First-principles data

MnCoNi4Al4 (P4mm, #99) / LDA / net magnetization 0.43 Bohr magnetons per atom
InAlO3 (R3, #146), +2.25% (0001) biaxial strain / PBEsol / lattice parameter along the a axis 5.372 Å / c-axis lattice parameter 13.46 Å / calculated density 5.622 g/cm³ / mean NN distance 1.982 Å / shortest O–X distance (X in the first shell) 1.938 Å / first-shell O bond distance (max.) 2.204 Å
TaSiC2 (P3m1, #156), -1% (0001) biaxial strain / PBE / mean density of states in a window of roughly ±0.2 eV centred on EF 0.228 states/eV per atom
BaSb2 (P2_1/m, #11), +3% (001) biaxial strain / LDA / mean density of states in a window of roughly ±0.2 eV centred on EF 0.163 states/eV per atom / E_strained − E_unstrained 10.74 meV per atom / avg. in-plane stress (+ = tension) 1.737 GPa
In2GaSb3 (Imm2, #44), at the lattice parameters of In2AlSb3 / PBEsol / bulk elastic modulus 44 GPa
ErNi2Si2 (I4/mmm, #139), +3% (100) biaxial strain / CHGNet 0.3.0 (machine-learned potential) / E_strained − E_unstrained 10.82 meV per atom / avg. in-plane stress (+ = tension) 3.703 GPa
Cs2AuBr4 (I4/mmm, #139) / SevenNet-l3i5 (machine-learned potential) (remark: without LO-TO splitting) / highest Γ-point phonon frequency 168 1/cm
zincblende ZnS (F-43m, #216), -2.4% (001) biaxial strain / Stillinger-Weber (force field) / minimum optical phonon frequency ω_min at the Γ point (imaginary modes negative) 474.9 1/cm